Relaxed structures from a DFT study of Si on Hf's site near the interface of HfO2/SiO2 on Si(001)

They can include metastable forms and reference structures, such as a clean host or a free molecule. Learned potentials proposed many of the starting structures, and made any amorphous part.

A periodic cell (H4Hf32O130Si123), relaxed in HSE06:
289
Lattice="10.8885 0 0 0 10.8885 0 1.0762 -0.3654 37.9438" pbc="T T T"
O 2.878 2.737 0.131
O 8.333 8.146 0.178
Si 9.467 9.309 0.212
Si 4.04 3.878 0.257
Si 2.003 7.065 0.317
Si 1.617 1.744 0.408
Si 4.114 9.394 0.397
Si 7.221 7.009 0.51
Si 7.554 1.853 0.571
Si 9.219 3.614 0.626
Si 0.255 8.181 1.494
Si 2.847 0.064 1.597
Si 5.689 2.812 1.625
Si 8.499 0.045 1.691
Si 3.029 5.487 1.679
Si 5.643 8.222 1.739
Si 8.334 5.42 1.799
Si 0.132 2.777 1.853
Si 4.293 1.399 2.95
Si 9.812 6.833 2.976
Si 1.54 9.547 2.972
Si 7.051 9.6 3.03
Si 6.941 4.126 3.138
Si 1.585 4.181 3.053
Si 4.348 6.815 3.102
Si 9.803 1.306 3.177
Si 8.42 8.19 4.348
Si 5.645 0.051 4.363
Si 8.363 2.722 4.412
Si 2.949 2.756 4.353
Si 0.232 5.513 4.415
Si 2.921 8.203 4.359
Si 0.272 -0.042 4.474
Si 5.652 5.483 4.511
Si 9.746 4.11 5.744
Si 4.296 9.559 5.734
Si 1.622 1.388 5.762
Si 6.996 1.382 5.761
Si 4.266 4.095 5.783
Si 1.583 6.862 5.763
Si 7.069 6.854 5.776
Si 9.748 9.514 5.779
Si 2.963 0.031 7.133
Si 8.373 0.013 7.092
Si 0.224 2.742 7.102
Si 5.649 2.743 7.118
Si 2.921 5.485 7.112
Si 8.402 5.463 7.135
Si 0.216 8.171 7.143
Si 5.671 8.205 7.109
Si 4.324 1.389 8.501
Si 9.727 1.376 8.451
Si 1.571 4.126 8.464
Si 7.01 4.095 8.475
Si 4.305 6.822 8.468
Si 9.753 6.817 8.512
Si 1.582 9.541 8.476
Si 7.037 9.558 8.478
Si 5.701 0.031 9.844
Si 11.064 -0.011 9.803
Si 8.355 2.717 9.829
Si 2.961 2.794 9.81
Si 5.656 5.456 9.836
Si 2.959 8.19 9.834
Si 11.106 5.449 9.859
Si 8.373 8.185 9.851
Si 1.569 1.389 11.047
Si 4.322 4.113 11.247
Si 9.692 4.093 11.172
Si 1.592 6.826 11.193
Si 6.995 6.823 11.198
Si 4.364 9.541 11.178
Si 9.712 9.543 11.239
Si 7.032 1.365 11.262
Si 2.974 0.094 12.374
Si 11.065 2.66 12.408
Si 8.345 5.468 12.55
Si 5.679 2.734 12.63
Si 2.97 5.52 12.582
Si 5.687 8.182 12.612
Si 11.111 8.175 12.551
Si 8.332 -0.038 12.669
Si 1.532 4.046 13.687
Si 1.677 9.607 13.709
Si 4.28 1.318 13.907
Si 9.786 1.325 13.898
Si 9.732 6.82 13.912
Si 7.018 4.123 13.998
Si 4.263 6.916 14.031
Si 7.009 9.48 14.132
Si 2.618 2.517 15.044
Si 10.93 5.179 15.046
Si 0.559 0.178 15.124
Si 8.723 2.962 15.165
Si 3.286 8.777 15.186
Si 5.099 10.402 15.204
Si 5.859 5.756 15.298
Si 8.241 7.846 15.45
O 1.564 1.384 15.565
O 9.835 4.081 15.638
O 7.058 6.768 15.74
H 0.818 5.799 16.141
O 3.021 3.324 16.393
O 8.169 2.185 16.491
O 11.2 10.239 16.52
H 5.372 -0.06 16.606
O 5.143 5.368 16.707
O 2.498 8.664 16.651
O 8.904 8.092 16.941
Si 1.285 9.362 17.496
Si 2.558 3.388 17.941
O 6.44 3.475 17.9
Si 7.852 2.689 17.996
O 10.02 5.922 17.998
O 1.045 4.001 18.067
Si 5.309 4.608 18.115
Si 9.79 7.514 18.184
O 11.234 8.241 18.179
O 9.198 3.483 18.469
O 2.609 1.91 18.563
O 3.809 4.199 18.609
Si 10.475 4.498 18.642
O 1.947 10.267 18.658
O 7.499 1.46 18.959
O 5.953 5.518 19.286
Si 2.025 0.755 19.507
O 9.046 7.779 19.627
O 11.409 1.225 19.913
O 6.637 10.066 20.004
O 10.686 4.711 20.217
Si 7.506 0.534 20.273
O 9.09 0.236 20.531
O 2.906 0.581 20.843
Si 6.366 5.162 20.814
Si 10.367 1.013 21.105
O 7.803 4.5 21.109
Si 9.199 7.991 21.23
Hf 5.962 8.777 21.324
O 5.234 4.156 21.432
O 6.37 6.645 21.486
O 7.007 1.226 21.637
O 3.196 5.753 21.671
O 10.346 8.945 21.67
Hf 9.697 4.446 21.84
O 4.102 8.21 21.779
O 10.029 2.404 21.934
O 7.842 8.54 22.037
O 9.314 6.562 22.055
O 2.814 3.13 22.153
Si 3.835 4.361 22.179
O 1.523 7.694 22.203
O 11.037 0.271 22.387
Si 2.996 7.195 22.36
O 5.371 10.249 22.598
Hf 3.105 1.038 22.746
O 11.265 4.788 23.181
Hf 0.695 9.236 23.183
Hf 7.576 6.649 23.314
O 2.6 9.964 23.299
Hf 6.545 0.836 23.528
O 4.834 1.895 23.601
O 1.582 1.811 23.756
O 3.796 4.587 23.835
O 6.457 5.011 23.763
Hf 10.432 1.506 24.02
O 8.394 1.955 24.015
O 8.844 4.876 23.951
O 3.359 7.23 24.037
O 5.865 7.631 23.987
Hf 1.822 3.817 24.221
Hf 4.423 9.221 24.187
Hf 10.433 6.059 24.715
O 11.482 7.843 24.721
O 8.743 7.468 24.757
O 10.681 10.589 24.826
Hf 5.028 5.913 24.925
O 6.228 10.139 24.896
Hf 7.478 3.609 24.97
O 3.701 0.277 25.177
O 10.993 3.017 25.314
O 6.547 1.662 25.53
O 1.358 5.481 25.49
Hf 4.508 2.164 25.744
O 2.69 2.994 25.946
O 5.584 4.002 25.851
Hf 2.196 7.301 26.053
O 3.749 8.741 26.091
O 6.696 6.275 26.238
O 3.781 5.954 26.478
O 8.605 9.778 26.536
O 9.753 5.993 26.575
Hf 6.818 -0.247 26.751
Hf 8.291 7.601 26.759
O 7.975 3.754 26.875
Hf 10.555 10.31 26.897
O 1.474 0.722 26.982
O 1.336 9.078 26.954
Hf 3.022 10.412 27.035
O 9.943 1.357 27.121
Hf 0.931 2.657 27.209
O 4.68 0.903 27.391
O 6.511 8.81 27.543
Hf 6.49 4.943 27.805
O 9.99 7.984 27.993
O 10.34 3.833 28.15
O 2.152 6.979 28.108
O 7.23 1.145 28.169
Hf 8.82 2.459 28.33
O 4.914 3.652 28.323
O 2.175 3.801 28.388
Hf 3.405 5.425 28.483
O 7.937 6.263 28.482
Hf 9.867 5.729 28.657
O 5.233 6.393 28.822
O 10.704 10.254 29.011
Hf 11.683 8.315 29.127
O 2.693 9.713 29.075
Hf 5.562 1.915 29.162
O 7.277 3.508 29.375
Hf 5.812 8.294 29.37
O 0.842 1.93 29.453
O 5.431 10.501 29.567
O 11.196 6.52 29.797
O 3.7 1.554 29.912
O 9.204 1.868 30.247
Hf 2.302 3.005 30.278
O 3.254 4.929 30.39
O 7.399 8.255 30.422
Hf 10.782 0.533 30.6
Hf 3.727 10.413 30.567
O 9.489 4.697 30.729
O 4.584 8.565 30.951
O 5.831 2.5 31.219
O 11.32 8.829 31.155
Hf 7.924 3.328 31.349
O 1.828 0.779 31.613
O 1.116 4.186 31.646
Si 10.565 4.885 31.934
Si 7.588 8.557 31.984
O 7.104 5.003 32.074
O 2.644 7.085 32.104
O 3.414 3.195 32.169
O 9.792 0.128 32.293
O 7.302 10.105 32.317
Si 10.66 8.016 32.401
O 9.042 8.087 32.377
Si 4.811 2.468 32.487
Hf 2.855 5.188 32.464
O 10.849 6.369 32.507
O 7.837 1.842 32.647
O 4.238 0.947 32.748
O 3.084 9.762 32.67
O 6.474 7.643 32.823
Si 8.335 0.345 32.925
Hf 4.072 7.973 32.949
Si 2.666 0.399 32.971
O 9.904 3.866 33.087
O 4.81 5.894 33.072
Si 6.444 5.976 33.139
O 5.419 3.193 33.811
O 11.08 8.68 33.837
O 1.934 0.769 34.321
O 2.288 5.26 34.355
O 8.225 0.125 34.539
O 7.249 5.825 34.531
Si 10.056 3.535 34.71
O 3.378 7.635 34.792
O 11.546 2.901 35.08
O 8.849 2.568 35.16
O 3.502 2.511 35.324
O 9.222 7.491 35.264
Si 10.705 8.165 35.336
Si 1.967 1.954 35.443
Si 5.121 2.787 35.375
O 9.687 4.949 35.403
Si 2.387 6.491 35.393
Si 8.508 6.066 35.532
Si 7.869 1.328 35.551
O 6.251 1.62 35.577
O 11.798 7.063 35.724
O 10.766 9.276 36.546
O 5.412 3.835 36.591
O 1.88 1.266 36.907
O 2.831 5.92 36.854
O 8.268 0.881 37.036
O 7.848 6.021 37.009
H 5.847 9.605 37.138
H 10.778 3.64 37.233
O 4.117 7.892 37.854

A periodic cell (H4Hf32O130Si123), relaxed in HSE06:
289
Lattice="10.8885 0 0 0 10.8885 0 1.0762 -0.3654 37.9438" pbc="T T T"
O 2.866 2.731 0.161
O 8.318 8.121 0.168
Si 9.439 9.298 0.184
Si 4.045 3.854 0.277
Si 1.991 7.074 0.334
Si 1.604 1.742 0.441
Si 4.108 9.395 0.403
Si 7.532 1.817 0.545
Si 7.211 6.979 0.504
Si 9.198 3.593 0.609
Si 0.235 8.187 1.489
Si 2.839 0.057 1.611
Si 5.688 2.788 1.633
Si 8.489 0.031 1.683
Si 3.023 5.482 1.677
Si 5.638 8.209 1.732
Si 8.327 5.401 1.799
Si 0.11 2.778 1.863
Si 4.286 1.39 2.96
Si 9.801 6.826 2.97
Si 1.525 9.542 2.975
Si 7.043 9.589 3.026
Si 6.935 4.113 3.14
Si 1.574 4.182 3.053
Si 4.34 6.811 3.1
Si 9.786 1.297 3.177
Si 8.412 8.183 4.346
Si 5.639 0.041 4.365
Si 8.354 2.714 4.418
Si 2.938 2.755 4.353
Si 0.225 5.516 4.415
Si 2.911 8.199 4.357
Si 0.262 -0.043 4.476
Si 5.645 5.477 4.508
Si 9.739 4.108 5.742
Si 4.287 9.554 5.733
Si 1.612 1.388 5.762
Si 6.986 1.377 5.764
Si 4.256 4.094 5.783
Si 7.061 6.849 5.774
Si 1.575 6.862 5.764
Si 9.739 9.511 5.777
Si 2.955 0.031 7.131
Si 8.367 0.011 7.093
Si 0.218 2.745 7.102
Si 5.64 2.743 7.117
Si 2.915 5.486 7.112
Si 8.396 5.462 7.133
Si 0.209 8.173 7.143
Si 5.663 8.204 7.108
Si 4.316 1.391 8.5
Si 9.72 1.379 8.451
Si 1.564 4.129 8.464
Si 7.002 4.097 8.472
Si 4.298 6.825 8.469
Si 9.746 6.819 8.511
Si 1.574 9.545 8.475
Si 7.029 9.559 8.477
Si 5.696 0.035 9.843
Si 11.059 -0.006 9.802
Si 8.349 2.722 9.827
Si 2.956 2.799 9.808
Si 5.651 5.46 9.835
Si 2.954 8.196 9.834
Si 8.368 8.189 9.85
Si 11.101 5.455 9.858
Si 1.563 1.395 11.045
Si 4.317 4.119 11.244
Si 9.684 4.102 11.169
Si 1.586 6.835 11.192
Si 6.99 6.831 11.197
Si 4.358 9.548 11.178
Si 9.706 9.55 11.238
Si 7.027 1.371 11.261
Si 2.971 0.105 12.373
Si 11.058 2.669 12.401
Si 8.342 5.481 12.55
Si 5.675 2.743 12.629
Si 2.967 5.53 12.578
Si 5.683 8.19 12.612
Si 11.107 8.186 12.55
Si 8.327 -0.03 12.668
Si 1.524 4.057 13.676
Si 1.673 9.62 13.707
Si 4.276 1.331 13.908
Si 9.783 1.337 13.894
Si 9.729 6.836 13.916
Si 7.015 4.136 13.993
Si 4.259 6.924 14.03
Si 7.004 9.49 14.134
Si 2.611 2.536 15.037
Si 10.93 5.193 15.041
Si 0.558 0.195 15.12
Si 8.722 2.98 15.156
Si 3.28 8.786 15.182
Si 5.092 10.412 15.204
Si 5.859 5.768 15.296
Si 8.238 7.862 15.46
O 1.561 1.402 15.566
O 9.835 4.096 15.635
O 7.057 6.779 15.743
H 0.821 5.808 16.137
O 3.008 3.364 16.377
O 8.167 2.21 16.485
O 11.196 10.254 16.516
H 5.365 -0.053 16.607
O 2.491 8.669 16.648
O 5.148 5.379 16.708
O 8.891 8.112 16.958
Si 1.282 9.376 17.489
Si 2.556 3.415 17.927
O 6.445 3.492 17.916
Si 7.859 2.709 17.991
O 10.016 5.947 18.002
O 1.046 4.028 18.077
Si 5.311 4.623 18.116
Si 9.786 7.537 18.197
O 11.228 8.265 18.186
O 2.612 1.926 18.522
O 9.201 3.505 18.47
O 3.81 4.214 18.606
Si 10.475 4.524 18.646
O 1.951 10.283 18.647
O 7.521 1.468 18.942
O 5.946 5.539 19.291
Si 2.034 0.779 19.479
O 9.058 7.797 19.652
O 11.422 1.258 19.892
O 6.662 10.079 19.985
O 10.677 4.744 20.222
Si 7.529 0.549 20.257
O 9.113 0.252 20.523
O 2.93 0.616 20.805
Si 6.356 5.183 20.819
Si 10.39 1.037 21.09
O 7.796 4.535 21.127
Si 9.191 8.008 21.259
Hf 5.966 8.798 21.297
O 5.238 4.171 21.447
O 6.342 6.662 21.5
O 7.028 1.25 21.613
O 3.207 5.776 21.664
O 10.323 8.968 21.729
Hf 9.694 4.471 21.847
O 10.046 2.427 21.922
O 4.112 8.242 21.874
O 7.819 8.554 22.042
O 2.804 3.167 22.142
O 9.304 6.585 22.09
Si 3.838 4.385 22.19
O 1.521 7.712 22.233
O 11.078 0.302 22.364
Si 2.992 7.195 22.395
O 5.392 10.267 22.566
Hf 3.112 1.075 22.708
O 11.261 4.828 23.182
Hf 0.708 9.27 23.204
Hf 7.542 6.647 23.332
O 2.604 10.012 23.284
Hf 6.548 0.859 23.501
O 4.831 1.92 23.564
O 1.61 1.836 23.758
O 3.801 4.599 23.85
O 6.43 5.035 23.835
Hf 10.448 1.55 23.994
O 8.413 1.966 24.008
O 8.836 4.879 23.957
O 3.345 7.193 24.045
O 5.851 7.621 24.041
Hf 4.421 9.208 24.132
Hf 1.82 3.843 24.224
Hf 10.415 6.085 24.713
O 8.694 7.446 24.795
O 11.464 7.894 24.788
O 10.714 10.632 24.804
O 6.306 10.144 24.854
Hf 7.471 3.611 24.99
Hf 4.981 5.945 24.991
O 3.81 0.261 25.158
O 11.011 3.042 25.294
O 6.546 1.697 25.483
O 1.324 5.504 25.5
Hf 4.52 2.178 25.735
O 2.701 3.027 25.943
O 5.559 4.025 25.922
O 3.627 8.724 25.972
Hf 2.103 7.302 26.175
O 6.647 6.316 26.322
O 3.7 6.044 26.557
O 9.749 6.038 26.598
O 8.736 9.666 26.562
Hf 6.976 10.624 26.686
Hf 8.26 7.541 26.803
O 7.96 3.753 26.877
Hf 10.631 10.435 26.878
O 1.553 0.734 27.033
Hf 3.161 10.417 26.996
O 9.97 1.42 27.066
O 1.345 9.102 27.146
Hf 0.965 2.677 27.216
O 4.702 0.972 27.39
O 6.541 8.871 27.523
Hf 6.436 4.875 27.851
O 7.275 1.147 28.097
O 10.338 3.878 28.11
O 1.817 6.813 28.291
Hf 8.829 2.464 28.357
O 4.853 3.735 28.433
O 2.16 3.792 28.421
O 9.999 7.715 28.364
O 7.967 6.104 28.502
Hf 3.393 5.384 28.552
Hf 9.837 5.723 28.695
O 3.785 9.426 28.662
O 5.201 6.425 28.822
O 10.421 10.231 28.942
Hf 5.583 1.805 29.231
Hf 11.686 8.501 29.193
Hf 5.574 8.377 29.262
O 11.704 1.965 29.398
O 7.278 3.48 29.381
O 5.575 -0.102 29.845
O 3.639 1.559 29.893
O 1.698 10.086 30.087
O 9.233 1.964 30.264
Hf 2.28 2.986 30.344
O 7.209 8.249 30.339
O 3.12 4.98 30.436
Hf 10.919 0.512 30.541
Hf 3.663 10.42 30.522
O 9.626 4.824 30.71
O 11.076 7.978 31.007
O 4.561 8.642 31.02
O 5.861 2.531 31.259
Hf 7.915 3.265 31.377
O 1.115 4.145 31.741
O 1.739 1.163 31.786
Si 7.464 8.483 31.892
Si 10.545 4.741 32.047
O 7.124 4.987 32.094
O 2.591 7.086 32.145
O 9.817 0.004 32.157
O 3.49 3.26 32.16
O 8.854 7.846 32.344
O 7.324 10.024 32.312
Si 4.841 2.484 32.522
Hf 2.868 5.194 32.539
Si 10.449 7.716 32.462
O 7.859 1.742 32.616
O 2.965 9.853 32.609
O 4.227 0.989 32.795
O 10.723 6.141 32.804
O 6.357 7.623 32.799
Si 8.383 0.245 32.866
Hf 4 8.04 32.943
Si 2.634 0.503 32.984
O 9.811 3.663 33.059
O 4.769 5.871 33.086
Si 6.403 5.964 33.129
O 10.923 8.591 33.76
O 5.449 3.188 33.855
O 1.956 0.713 34.405
O 2.27 5.253 34.412
O 8.293 0.064 34.499
O 7.181 5.825 34.542
Si 10.002 3.44 34.718
O 3.343 7.663 34.804
O 11.511 2.854 35.08
O 8.799 2.501 35.203
O 3.493 2.505 35.349
O 9.627 4.886 35.334
O 9.173 7.44 35.284
Si 10.639 8.143 35.312
Si 5.125 2.728 35.394
Si 2.362 6.514 35.411
Si 7.848 1.224 35.532
Si 1.956 1.933 35.474
Si 8.459 6.013 35.52
O 6.225 1.516 35.551
O 11.767 7.087 35.712
O 10.702 9.271 36.51
O 5.45 3.761 36.613
O 2.797 5.942 36.873
O 8.226 0.792 37.033
O 1.855 1.278 36.95
O 7.845 5.953 37.018
H 5.834 9.611 37.143
H 10.766 3.644 37.226
O 4.109 7.895 37.866

A periodic cell (H4Hf32O130Si123, charge -1, net moment 1 μB), relaxed in HSE06:
289
Lattice="10.8885 0 0 0 10.8885 0 1.0762 -0.3654 37.9438" pbc="T T T"
O 2.887 2.737 0.119
O 8.34 8.143 0.158
Si 9.474 9.307 0.223
Si 4.048 3.877 0.279
Si 2.013 7.069 0.347
Si 1.635 1.739 0.437
Si 4.123 9.39 0.426
Si 7.228 7.014 0.529
Si 7.559 1.848 0.612
Si 9.223 3.604 0.659
Si 0.26 8.183 1.512
Si 2.858 0.062 1.624
Si 8.51 0.036 1.713
Si 5.692 2.813 1.65
Si 3.037 5.485 1.701
Si 8.337 5.421 1.815
Si 5.654 8.22 1.764
Si 0.145 2.77 1.874
Si 4.299 1.401 2.976
Si 9.815 6.833 2.994
Si 1.544 9.548 2.993
Si 1.592 4.179 3.076
Si 4.355 6.815 3.125
Si 7.061 9.598 3.056
Si 9.813 1.299 3.2
Si 6.942 4.132 3.159
Si 5.653 0.052 4.378
Si 8.367 2.722 4.414
Si 2.954 2.756 4.371
Si 0.236 5.514 4.428
Si 2.925 8.204 4.368
Si 8.429 8.187 4.365
Si 5.656 5.485 4.53
Si 0.281 10.844 4.494
Si 4.299 9.559 5.744
Si 1.629 1.387 5.778
Si 7.005 1.386 5.771
Si 4.271 4.093 5.8
Si 9.747 4.107 5.751
Si 1.589 6.864 5.773
Si 7.076 6.854 5.793
Si 9.757 9.51 5.795
Si 2.97 0.029 7.137
Si 8.379 0.014 7.089
Si 0.226 2.743 7.1
Si 5.656 2.741 7.119
Si 2.925 5.486 7.112
Si 8.408 5.46 7.136
Si 0.224 8.168 7.147
Si 5.674 8.207 7.109
Si 9.73 1.378 8.449
Si 4.33 1.389 8.502
Si 1.573 4.128 8.461
Si 7.015 4.095 8.475
Si 4.307 6.825 8.466
Si 9.757 6.816 8.512
Si 1.588 9.54 8.478
Si 7.041 9.56 8.474
Si 5.706 0.029 9.835
Si 11.067 -0.009 9.789
Si 8.359 2.718 9.817
Si 2.964 2.796 9.794
Si 11.109 5.449 9.849
Si 5.658 5.457 9.823
Si 2.965 8.19 9.826
Si 8.376 8.187 9.836
Si 1.573 1.39 11.031
Si 4.324 4.114 11.232
Si 9.695 4.093 11.16
Si 1.596 6.826 11.182
Si 6.998 6.825 11.182
Si 4.37 9.539 11.17
Si 9.714 9.546 11.224
Si 7.037 1.365 11.25
Si 2.978 0.096 12.352
Si 11.069 2.66 12.385
Si 8.347 5.47 12.526
Si 11.112 8.178 12.531
Si 5.68 2.735 12.609
Si 2.974 5.519 12.566
Si 5.69 8.178 12.596
Si 8.336 -0.038 12.651
Si 1.532 4.045 13.669
Si 1.678 9.611 13.691
Si 4.28 1.322 13.887
Si 9.79 1.329 13.878
Si 9.732 6.823 13.892
Si 7.021 4.127 13.974
Si 4.264 6.915 14.019
Si 7.011 9.48 14.113
Si 2.616 2.516 15.024
Si 10.928 5.18 15.022
Si 0.562 0.184 15.102
Si 8.726 2.97 15.136
Si 3.287 8.781 15.165
Si 5.098 10.403 15.179
Si 5.865 5.755 15.28
Si 8.24 7.845 15.429
O 1.567 1.385 15.564
O 9.835 4.085 15.635
O 7.059 6.768 15.74
H 0.809 5.798 16.125
O 3.022 3.321 16.384
O 8.168 2.198 16.471
O 11.196 10.245 16.506
H 5.37 -0.062 16.584
O 2.501 8.671 16.642
O 5.165 5.353 16.702
O 8.901 8.089 16.932
Si 1.282 9.366 17.472
Si 2.56 3.389 17.925
O 6.439 3.453 17.929
Si 7.861 2.681 17.976
O 10.022 5.926 18.013
O 1.049 4.004 18.073
Si 5.314 4.597 18.106
Si 9.79 7.52 18.169
O 11.231 8.248 18.171
O 9.199 3.481 18.468
O 2.604 1.915 18.563
O 3.811 4.196 18.603
Si 10.476 4.495 18.636
O 1.932 10.269 18.652
O 7.537 1.436 18.934
O 5.952 5.503 19.293
Si 2.012 0.756 19.494
O 9.047 7.786 19.622
O 11.399 1.233 19.915
O 6.655 10.057 19.99
O 10.679 4.695 20.221
Si 7.513 0.533 20.257
O 9.088 0.236 20.566
O 2.888 0.581 20.837
Si 6.36 5.141 20.818
Si 10.372 1.018 21.117
O 7.797 4.485 21.134
Si 9.19 7.981 21.224
Hf 5.971 8.758 21.29
O 5.225 4.138 21.439
O 6.359 6.625 21.494
O 6.987 1.24 21.606
O 3.201 5.746 21.676
O 10.328 8.937 21.69
Hf 9.7 4.447 21.844
O 4.114 8.207 21.848
O 10.036 2.404 21.958
O 9.295 6.552 22.047
O 7.829 8.526 22.032
O 2.784 3.133 22.151
Si 3.826 4.346 22.184
O 1.524 7.692 22.194
O 11.054 0.272 22.391
Si 2.989 7.179 22.373
O 5.406 10.222 22.562
Hf 3.058 1.043 22.738
O 11.252 4.815 23.204
Hf 0.687 9.227 23.185
Hf 7.57 6.631 23.319
O 2.592 9.961 23.285
Hf 6.529 0.838 23.492
O 4.807 1.875 23.566
O 1.557 1.828 23.769
O 3.791 4.562 23.844
O 6.449 4.99 23.77
Hf 10.419 1.491 24.04
O 8.382 1.949 24.012
O 8.839 4.88 23.988
O 3.344 7.199 24.047
O 5.865 7.61 24.002
Hf 4.415 9.196 24.135
Hf 1.8 3.827 24.233
O 11.482 7.82 24.717
Hf 10.421 6.052 24.773
O 8.746 7.457 24.763
O 10.689 10.562 24.816
Hf 5.024 5.902 24.935
O 6.151 10.156 24.871
Hf 7.468 3.602 24.982
O 3.645 0.304 25.163
O 10.97 3.022 25.327
O 6.52 1.669 25.504
O 1.351 5.474 25.523
Hf 4.477 2.164 25.708
O 5.573 3.998 25.875
O 2.671 3 25.954
Hf 2.2 7.308 26.057
O 3.752 8.752 26.058
O 6.691 6.271 26.233
O 8.518 9.866 26.39
O 3.779 5.96 26.489
Hf 6.757 -0.229 26.717
O 9.776 6.053 26.671
Hf 8.278 7.668 26.751
O 7.977 3.768 26.886
O 1.357 9.089 26.928
Hf 10.494 10.258 26.886
O 1.447 0.718 26.993
Hf 3.003 10.424 27.005
O 9.906 1.329 27.1
Hf 0.924 2.638 27.216
O 4.649 0.936 27.373
O 6.519 8.82 27.538
Hf 6.473 4.963 27.808
O 9.967 8.325 27.786
O 2.147 7.005 28.123
O 7.18 1.143 28.164
O 10.32 3.763 28.163
Hf 8.787 2.401 28.321
O 4.908 3.682 28.365
O 2.163 3.813 28.39
Hf 3.389 5.446 28.493
O 7.914 6.331 28.482
Hf 9.759 5.59 28.697
O 5.223 6.41 28.824
O 10.746 10.316 29.031
Hf 11.66 8.381 29.068
O 2.676 9.711 29.067
Hf 5.527 1.922 29.157
O 7.307 3.548 29.371
Hf 5.813 8.311 29.372
O 0.842 1.957 29.486
O 5.4 10.495 29.545
O 11.027 6.612 29.652
O 3.686 1.551 29.912
O 9.183 1.85 30.242
Hf 2.31 3.026 30.283
O 3.224 4.961 30.397
O 7.4 8.286 30.423
Hf 10.796 0.555 30.625
Hf 3.702 10.4 30.565
O 9.517 4.659 30.763
O 4.582 8.566 30.952
O 11.345 8.813 31.134
O 5.841 2.49 31.215
Hf 7.92 3.31 31.353
O 1.845 0.765 31.626
O 1.13 4.173 31.674
Si 10.578 4.855 31.984
Si 7.602 8.559 31.989
O 7.119 4.996 32.073
O 2.659 7.08 32.127
O 3.446 3.205 32.154
O 9.802 0.131 32.313
O 7.316 10.101 32.343
Si 10.678 8.014 32.387
O 9.06 8.08 32.353
Si 4.829 2.465 32.498
Hf 2.879 5.186 32.494
O 10.871 6.365 32.47
O 7.843 1.837 32.658
O 3.102 9.759 32.683
O 4.25 0.951 32.759
O 6.492 7.635 32.821
Si 8.347 0.344 32.953
Si 2.683 0.396 32.99
Hf 4.088 7.973 32.965
O 9.924 3.86 33.136
O 4.831 5.889 33.078
Si 6.466 5.969 33.145
O 5.432 3.192 33.819
O 11.088 8.673 33.825
O 1.943 0.768 34.333
O 2.308 5.258 34.373
O 7.272 5.816 34.532
O 8.239 0.126 34.562
Si 10.07 3.528 34.764
O 3.399 7.628 34.799
O 11.562 2.893 35.108
O 8.857 2.562 35.186
O 9.234 7.485 35.248
O 3.514 2.508 35.32
Si 10.714 8.167 35.336
Si 5.133 2.785 35.393
O 9.697 4.949 35.437
Si 2.402 6.492 35.416
Si 1.984 1.942 35.471
Si 7.878 1.323 35.587
O 6.259 1.613 35.579
Si 8.518 6.068 35.554
O 11.808 7.062 35.706
O 10.777 9.272 36.544
O 5.425 3.833 36.601
O 1.904 1.246 36.923
O 2.837 5.927 36.873
O 7.844 6.036 37.017
O 8.268 0.877 37.066
H 5.853 9.603 37.163
H 10.771 3.619 37.257
O 4.128 7.891 37.864
